Task: estimate the r2SCAN+rVV10 result for the reaction As-Se + HF → As-F + H-Se of one molecule with one As-Se bond in As$_{2}$Se$_{3}$ with an amorphous structure (a single typical 2.4 Å bond between the attacked As (bound to 3 Se) and the leaving Se (bound to 2 As, bond angle 100°)) (remark: not checked against measurements; a learned potential made the glass).
Answer: energy of the molecule beside the bond before it reacts (relative to the free gas and the empty glass) -0.40 eV

Q: What does r2SCAN+rVV10 give for the reaction Si-N + HBr → Si-Br + H-N of one molecule with one Si-N bond in a-SiOCN containing 11 at.% H (Si$_{40}$O$_{40}$N$_{18}$C$_{10}$H$_{14}$ cell) (one representative reaction site, 1.74 Å bond, target Si linked to 3 O and 1 N, leaving-group N linked to 1 H and 2 Si at 107° and 139° to that bond) (remark: not checked against measurements; the glass is a bond-switching model)?
A: The energy of the molecule beside the bond before it reacts (relative to the free gas and the empty glass) is -0.47 eV.

Q: What does r2SCAN+rVV10 give for the reaction Ge-S + NH3 → Ge-NH2 + H-S of one molecule with one Ge-S bond in amorphous GeS2 (at one 2.23 Å bond picked as typical, with the attacked Ge bonded to 4 S, and the leaving S to 2 Ge at an angle of 109° to the bond) (remark: not checked against measurements; a learned potential made the glass)?
A: The energy of the molecule beside the bond before it reacts (relative to the free gas and the empty glass) is 0.07 eV.

Q: What does r2SCAN on r2SCAN+rVV10 geometries give for the reaction Si-H + NH3 → Si-NH2 + H2 of one molecule with one Si-H bond in H$_{12}$Si$_{108}$ model of a-Si:H with 10% H (cleaving one typical 1.5 Å bond, attacked Si center with r_Si–H = 1.50 Å and r_Si–Si = 2.33/2.35/2.48 Å, leaving H coordinated by 1 Si) (remark: not checked against measurements; a learned potential made the glass; other bonds change too; some cells of the glass have a lower form; the molecule is no longer intact at the start)?
A: The energy of the molecule beside the bond before it reacts (relative to the free gas and the empty glass) is 0.88 eV.

Task: estimate the rev-vdW-DF2 on r2SCAN+rVV10 geometries result for the reaction Si-Si + NH3 → Si-NH2 + H-Si of one molecule with one Si-Si bond in silicon-rich hydrogenated amorphous silicon nitride (SiN:H) with 13% H (modelled as Si52N56H16) (at one 2.34 Å bond picked as typical, with the attacked Si bonded to 3 N and 1 Si, and the leaving Si to 2 N and 2 Si at angles of 98°, 118° and 121° to the bond) (remark: not checked against measurements; the glass is a bond-switching model; other bonds change too).
Answer: energy of the molecule beside the bond before it reacts (relative to the free gas and the empty glass) 1.07 eV

Q: What does r2SCAN+rVV10 give for the reaction Si-H + CH3OH → Si-OCH3 + H2 of one molecule with one Si-H bond in amorphous SiC:H dielectric whose H atomic fraction is 42% (represented by Si$_{40}$C$_{44}$H$_{60}$) (for a single site chosen for its low-energy transition state, bond length 1.49 Å, the Si under attack bound to 1 H and 3 C and the departing H to 1 Si) (remark: not checked against measurements; the glass is a bond-switching model)?
A: The energy of the molecule beside the bond before it reacts (relative to the free gas and the empty glass) is -0.44 eV.

Q: What does r2SCAN on r2SCAN+rVV10 geometries give for the reaction Si-O + NH3 → Si-NH2 + H-O of one molecule with one Si-O bond in x = 1.5 composition of a-SiOₓ modeled by Si$_{44}$O$_{66}$ (at one Si–O bond (1.64 Å) chosen for its low-lying transition state, where the attacked Si has 3 O and 1 Si neighbors and the leaving O has 2 Si neighbors and a bond angle of 141°) (remark: not checked against measurements; the glass is a bond-switching model)?
A: The energy of the molecule beside the bond before it reacts (relative to the free gas and the empty glass) is -0.25 eV.

Task: estimate the PBE0-D3(BJ) on r2SCAN+rVV10 geometries result for the reaction Al-O + HBr → Al-Br + H-O of one molecule with one Al-O bond in amorphous Al2SiO5 (at one 1.81 Å bond picked as typical, with the attacked Al bonded to 4 O, and the leaving O to 3 Al at angles of 110° and 115° to the bond) (remark: not checked against measurements; a learned potential made the glass; the search is unsure in glasses with a metal).
Answer: energy of the molecule beside the bond before it reacts (relative to the free gas and the empty glass) 1.69 eV

Q: What does r2SCAN on r2SCAN+rVV10 geometries give for the reaction P-O + HBr → P-Br + H-O of one molecule with one P-O bond in phosphorus-doped oxide (PSG) with 1 P per 8 Si (Si$_{32}$P$_{4}$O$_{74}$ cell) (for one 1.54 Å bond taken as typical, with O (linking 1 P and 1 Si at 157°) displaced from the attacked P (4-fold coordinated by O)) (remark: not checked against measurements; the glass is a bond-switching model)?
A: The energy of the molecule beside the bond before it reacts (relative to the free gas and the empty glass) is -0.10 eV.

Task: estimate the PBE0-D3(BJ) on r2SCAN+rVV10 geometries result for the reaction Ta-N + H2 → Ta-H + H-N of one molecule with one Ta-N bond in amorphous Ta3N5 (at one 2.2 Å bond picked for a low transition state, with the attacked Ta bonded to 6 N, and the leaving N to 4 Ta at angles of 96°, 98° and 160° to the bond) (remark: not checked against measurements; a learned potential made the glass; the search is unsure in glasses with a metal).
Answer: energy of the molecule beside the bond before it reacts (relative to the free gas and the empty glass) 0.26 eV

Task: estimate the r2SCAN on r2SCAN+rVV10 geometries result for the reaction Ge-Ge + HF → Ge-F + H-Ge of one molecule with one Ge-Ge bond in amorphous GeSe (at one 2.62 Å bond picked for a low transition state, with the attacked Ge bonded to 2 Se and 2 Ge, and the leaving Ge to 1 Se and 2 Ge at angles of 81° and 101° to the bond) (remark: not checked against measurements; a learned potential made the glass).
Answer: energy of the molecule beside the bond before it reacts (relative to the free gas and the empty glass) 0.37 eV

Task: estimate the PBE0-D3(BJ) on r2SCAN+rVV10 geometries result for the reaction Si-H + HBr → Si-Br + H2 of one molecule with one Si-H bond in amorphous hydrogenated silicon carbonitride (a-SiCN:H) containing 21 at.% hydrogen (Si$_{46}$N$_{32}$C$_{26}$H$_{28}$ model) (one representative site, reacting bond 1.5 Å, attacked Si coordinated by H (1.50 Å) and 3 C (1.82, 1.84, 1.88 Å), leaving H by 1 Si) (remark: not checked against measurements; the glass is a bond-switching model; other bonds change too; this glass's gap and easiest reactions may be those of defects).
Answer: energy of the molecule beside the bond before it reacts (relative to the free gas and the empty glass) 0.84 eV

Q: What does r2SCAN+rVV10 give for the reaction Si-N + CH3OH → Si-OCH3 + H-N of one molecule with one Si-N bond in a-SiBCN containing 8 at.% H (Si$_{28}$B$_{24}$N$_{54}$C$_{8}$H$_{10}$ cell) (single site chosen for a low-energy TS and product: bond length 1.84 Å, Si under attack bound to 4 N, departing N bound to 3 Si with angles of 108° and 129° to that bond) (remark: not checked against measurements; the glass is a bond-switching model; this glass's gap and easiest reactions may be those of defects)?
A: The energy of the molecule beside the bond before it reacts (relative to the free gas and the empty glass) is -1.08 eV.

Task: estimate the r2SCAN+rVV10 result for the reaction Ge-O + HCl → Ge-Cl + H-O of one molecule with one Ge-O bond in GeO$_{2}$ with an amorphous structure (a single typical 1.74 Å bond between the attacked Ge (bound to 4 O) and the leaving O (bound to 2 Ge, bond angle 127°)) (remark: not checked against measurements; a learned potential made the glass).
Answer: energy of the molecule beside the bond before it reacts (relative to the free gas and the empty glass) -0.41 eV

Task: estimate the r2SCAN+rVV10 result for the reaction C=C + HBr → C(Br)-CH of one molecule with one C=C bond in a-C:H with 36 at.% H (modeled as C$_{96}$H$_{54}$) (at one 1.34 Å bond picked as typical, with the attacked C bonded to 1 H and 2 C, and the double bond's other C to 3 C at angles of 114° and 123° to the bond) (remark: not checked against measurements; the glass is a bond-switching model; other bonds change too; the molecule is no longer intact at the start).
Answer: energy of the molecule beside the bond before it reacts (relative to the free gas and the empty glass) 0.11 eV

Task: estimate the r2SCAN on r2SCAN+rVV10 geometries result for the reaction Si-CH3 + CH3OH → Si-OCH3 + CH4 of one molecule with one Si-CH3 bond in methylated silica glass (SiCOH) with three Si atoms per methyl group (simulation cell Si$_{30}$C$_{10}$O$_{55}$H$_{30}$) (chosen typical bond 1.83 Å, attacked Si first shell O at 1.61, 1.63, 1.65 Å plus C at 1.83 Å, leaving C 3×H + 1×Si inclined 110°, 111°, 112° to the bond) (remark: not checked against measurements; the glass is a bond-switching model).
Answer: energy of the molecule beside the bond before it reacts (relative to the free gas and the empty glass) -0.21 eV

Q: What does PBE0-D3(BJ) on r2SCAN+rVV10 geometries give for the reaction Ca-O + H2 → Ca-H + H-O of one molecule with one Ca-O bond in CaMgSi$_{2}$O$_{6}$ with an amorphous structure (typical site, 2.47 Å Ca–O bond between the attacked Ca (bonded to 5 O) and the leaving O (bonded to 1 Si, 2 Mg and 1 Ca, at 92°, 97° and 117° to the bond)) (remark: not checked against measurements; a learned potential made the glass; the search is unsure in glasses with a metal; includes a lasting rearrangement of the glass)?
A: The energy of the molecule beside the bond before it reacts (relative to the free gas and the empty glass) is -0.05 eV.

Q: What does r2SCAN on r2SCAN+rVV10 geometries give for the reaction In-O + NH3 → In-NH2 + H-O of one molecule with one In-O bond in InGaZnO$_{4}$ with an amorphous structure (at one 2.12 Å bond chosen for a low-lying TS, where the attacked In has 6 O neighbors and the leaving O has 1 Zn and 2 In, at 116° and 138° to the bond) (remark: not checked against measurements; a learned potential made the glass; other bonds change too; the search is unsure in glasses with a metal)?
A: The energy of the molecule beside the bond before it reacts (relative to the free gas and the empty glass) is 0.61 eV.

Task: estimate the rev-vdW-DF2 on r2SCAN+rVV10 geometries result for the reaction Si-N + H2 → Si-H + H-N of one molecule with one Si-N bond in Hf$_{2}$Si$_{2}$O$_{5}$N$_{2}$ with an amorphous structure (for a single 1.71 Å bond selected for its low transition-state energy, attacked Si coordinated by 2 O and 2 N, leaving N by 1 Si and 3 Hf at 84°, 123° and 134° to that bond) (remark: not checked against measurements; a learned potential made the glass; the search is unsure in glasses with a metal).
Answer: energy of the molecule beside the bond before it reacts (relative to the free gas and the empty glass) 0.14 eV

Q: What does r2SCAN on r2SCAN+rVV10 geometries give for the reaction Si-C + HCl → Si-Cl + H-C of one molecule with one Si-C bond in hydrogen-free a-SiOC containing 9 at.% carbon (Si$_{42}$C$_{10}$O$_{64}$ cell) (d(Si–C) = 1.88 Å at one site picked for a low product energy, attacked Si coordination 3 O + 1 C, leaving C coordination 4 Si, ∠ to bond 108°, 110°, 128°) (remark: not checked against measurements; the glass is a bond-switching model)?
A: The energy of the molecule beside the bond before it reacts (relative to the free gas and the empty glass) is -0.22 eV.

Task: estimate the PBE0-D3(BJ) on r2SCAN+rVV10 geometries result for the reaction Ti-O + NH3 → Ti-NH2 + H-O of one molecule with one Ti-O bond in TiSi$_{2}$O$_{6}$ with an amorphous structure (scissile bond 1.82 Å, one site picked for a low-lying TS, Ti reaction center bound to 6 O, departing O bound to 1 Si and 1 Ti at 140° from the scissile bond) (remark: not checked against measurements; a learned potential made the glass; other bonds change too; the search is unsure in glasses with a metal).
Answer: energy of the molecule beside the bond before it reacts (relative to the free gas and the empty glass) -1.04 eV

Task: estimate the rev-vdW-DF2 on r2SCAN+rVV10 geometries result for the reaction B-O + HCl → B-Cl + H-O of one molecule with one B-O bond in borosilicate glass (Si$_{30}$B$_{8}$O$_{72}$ model, Si:B = 15:4) (one reaction site chosen for a low transition state: 1.37 Å bond, attacked B 3-fold coordinated by O, leaving O linked to 1 B and 1 Si at 130° from the bond) (remark: not checked against measurements; the glass is a bond-switching model).
Answer: energy of the molecule beside the bond before it reacts (relative to the free gas and the empty glass) -0.46 eV

Task: estimate the rev-vdW-DF2 on r2SCAN+rVV10 geometries result for the reaction B-O + CH3OH → B-OCH3 + H-O of one molecule with one B-O bond in amorphous Si$_{28}$B$_{6}$P$_{4}$O$_{75}$ (BPSG, 3 B : 2 P : 14 Si) (breaking one 1.35 Å bond picked to give a low-energy product, where the target B has 3 bonds to O and the outgoing O has 1 to B and 1 to Si, meeting at 155°) (remark: not checked against measurements; the glass is a bond-switching model).
Answer: energy of the molecule beside the bond before it reacts (relative to the free gas and the empty glass) -0.58 eV

Task: estimate the r2SCAN on r2SCAN+rVV10 geometries result for the reaction Se-Se + H2 → Se-H + H-Se of one molecule with one Se-Se bond in GeSe$_{2}$ with an amorphous structure (at one 2.41 Å bond picked for a low transition state, with the attacked Se bonded to 1 Ge and 1 Se, and the leaving Se to 1 Se and 1 Ge at an angle of 96° to the bond) (remark: not checked against measurements; a learned potential made the glass).
Answer: energy of the molecule beside the bond before it reacts (relative to the free gas and the empty glass) 0.22 eV